Ti3InN (#47) by r²SCAN → density of electronic states g(E) within roughly 0.2 eV on either side of the Fermi level 0.650 states/eV per atom, directionally averaged bare plasma frequency 2.986 eV, bulk resistivity × MFP, directional mean 16.32 10⁻¹⁶ Ω m²
W2Ta (#63) by r²SCAN → density of electronic states g(E) within roughly 0.2 eV on either side of the Fermi level 0.409 states/eV per atom
ScW (#129), in the unit cell of TiW by optB88-vdW → density of electronic states g(E) within roughly 0.2 eV on either side of the Fermi level 0.813 states/eV per atom, average electron speed at the Fermi level 3.851 10⁵ m/s
Lu (#194), (11-20) biaxial strain, ε = +2% by HSE → density of electronic states g(E) within roughly 0.2 eV on either side of the Fermi level 1.611 states/eV per atom, average electron speed at the Fermi level 3.086 10⁵ m/s, energy relative to the unstrained structure 5.066 meV atom⁻¹, average of the two in-plane principal stresses (tension taken as positive) 1.358 GPa
Ti3Sn (#221), (001) in-plane biaxial strain of +1.6%, no out-of-plane cell relaxation by r²SCAN → density of electronic states g(E) within roughly 0.2 eV on either side of the Fermi level 1.289 states/eV per atom, average electron speed at the Fermi level 2.075 10⁵ m/s, energy relative to the unstrained structure 7.168 meV atom⁻¹, average of the two in-plane principal stresses (tension taken as positive) 3.812 GPa
Mg2ScPd2 (#12), [001] axis strained uniaxially by +1.6% by HSE (remark: doubtful: the k-mesh, or the interpolation on it, may be too coarse) → density of electronic states g(E) within roughly 0.2 eV on either side of the Fermi level 0.348 states/eV per atom
TiRuW2N4 (#25), in the unit cell of TiNbW2N4 by rSCAN → density of electronic states g(E) within roughly 0.2 eV on either side of the Fermi level 0.500 states/eV per atom
ZrTi3Si4 (Pm) by rMS-RPBEl → density of electronic states g(E) within roughly 0.2 eV on either side of the Fermi level 0.289 states/eV per atom
HfMo (#227) by HISS → density of electronic states g(E) within roughly 0.2 eV on either side of the Fermi level 0.760 states/eV per atom, average electron speed at the Fermi level 6.620 10⁵ m/s
SrYIn4 (#119) by r²SCAN → density of electronic states g(E) within roughly 0.2 eV on either side of the Fermi level 0.557 states/eV per atom
TaNb2HfN4 (Pmm2) by optB88-vdW → density of electronic states g(E) within roughly 0.2 eV on either side of the Fermi level 0.411 states/eV per atom
Co2PdSn4 (#166), (0001) biaxial strain, ε = +0.75% by GGA-PBEsol → density of electronic states g(E) within roughly 0.2 eV on either side of the Fermi level 0.615 states/eV per atom, energy relative to the unstrained structure 1.233 meV atom⁻¹, average of the two in-plane principal stresses (tension taken as positive) 1.362 GPa
LaPdZnSi2 (#119), in the unit cell of LaPdZnGe2 by optB88-vdW → density of electronic states g(E) within roughly 0.2 eV on either side of the Fermi level 0.259 states/eV per atom
HfMoS4 (#160) by LDA → density of electronic states g(E) within roughly 0.2 eV on either side of the Fermi level 0.227 states/eV per atom
TiVNi6 (#65) by SOGGA → density of electronic states g(E) within roughly 0.2 eV on either side of the Fermi level 0.716 states/eV per atom
TiZn2Si (#123), (001) biaxial strain, ε = +2% by LDA → density of electronic states g(E) within roughly 0.2 eV on either side of the Fermi level 0.291 states/eV per atom, average electron speed at the Fermi level 6.408 10⁵ m/s, energy relative to the unstrained structure 9.394 meV atom⁻¹, average of the two in-plane principal stresses (tension taken as positive) 5.342 GPa